Computed values

| Compound | Space group | System | Theory | Remark | Result |
|---|---|---|---|---|---|
| AgLa3O6(110) surface | P2/m | 9.5-Å-thick slab | HSEsol | - | conduction band minimum below the vacuum level 3.89 eV |
| Ir3Ru(110) surface | P4/mmm | 5.7-Å-thick slab | r²SCAN | - | WF 5.27 eV |
| LiLuSTe | P3m1 | - | HSE | - | theoretical bandgap energy 2.49 eV |
| Hg3STe2(100) surface | I-4m2 | 4.5-Å-thick slab | N12-SX | - | theoretical lowest direct bandgap 1.531 eV |
| Se3TeZr2 | Cm | two-dimensional (2D) nanosheet, number of layers: 1 | r2SCAN+D3(BJ) | - | ionisation energy 5.33 eV |
| BaF6V(11-20) surface | R-3m | 7.4-Å-thick slab | HISS | - | theoretical bandgap energy 4.79 eV |
| La2O6PbSn | R3 | P_O (3-fold site), substitution level 1/24 | r²SCAN | doubtful | substitution energy E_sub 4.85 eV |
| Ba2O4V(001) surface | I4/mmm | 6.6-Å-thick slab | MS0 | - | conduction band minimum below the vacuum level 0.72 eV |
| Ag3In3Zn(0001) surface | P63/mmc | 4.5-Å-thick slab | GGA-PBEsol | doubtful | DOS within ~0.2 eV of E_F 0.560 states/eV per atom |
| CoF6MgSn | P312 | - | HSE | - | largest on-site spin moment 2.736 μB |
| As4Te3 | R-3m | neutral Va_Te (6-fold site), 49-atom supercell | optB86b-vdW | - | DOS within ~0.4 eV of E_F 0.364 states/eV per atom |
| GeSi5(100) surface | Pmn21 | hydrogen-terminated film, 7.7 Å thick | r²SCAN | - | ionisation energy 4.83 eV |